Computed values

We ran DFT (r2SCAN) on Hf3Si (Pm-3m) and found that its field gradient Vzz (Hf) is -20.5 ×10²¹ V/m², its field gradient's asymmetry (Hf) is 0.00, its quadrupole coupling size (Hf) is 1670 MHz, its highest NQR line (Hf) is 358 MHz and its field gradient Vzz (Si) is 0.00 ×10²¹ V/m².
We ran DFT (r2SCAN) on Ag2S (Cmcm) and found that its hydrostatic bulk modulus is 24.5 GPa.
We ran r2SCAN+rVV10 on Cs2ZrP2 (Ibam) and found that its electron density of states mass is 0.82 m_e, its effective density of conduction states at 300 K is 1.9e+19 per cm³, its distance to the next conduction band is 0.04 eV, its hole mass is 0.47 m_e, its hole density of states mass is 0.71 m_e and its effective density of valence states at 300 K is 1.5e+19 per cm³.
When C13H14BrNO (P-1) is calculated with r2SCAN+rVV10, the energy of formation is -0.12 eV/atom.
We ran r2SCAN+rVV10 on RhIrCl6 (C2) and found that its volume is 22.0 Å³/atom.
We ran DFT (r2SCAN) on La6ZnAl3 (P2_1/m) and found that its mean Bader basin volume (La) is 27.4 Å³, its mean Bader basin volume (Zn) is 29.6 Å³ and its mean Bader basin volume (Al) is 31.2 Å³.
When TbPdGa2 (Cmcm) is calculated with DFT (r2SCAN), the states at the Fermi level per eV per atom of its element (Tb 5d) is 0.68, the states at the Fermi level per eV per atom of its element (Pd 4d) is 0.18, the states at the Fermi level per eV per atom of its element (Ga 4s) is 0.030 and the states at the Fermi level per eV per atom of its element (Ga 4p) is 0.29.
We ran r2SCAN+rVV10 on Sc4Bi3Te (Cmmm) and found that its reflectance (450 nm) is 44 %, its reflectance (550 nm) is 43 %, its reflectance (633 nm) is 42 % and its reflectance (650 nm) is 41 %.